DFT results

Ti2RuFeO6 (R3), -0.75% uniaxial strain along [11-20]; DFT (PBEsol); mean atomic volume: 9.6 Å³ per atom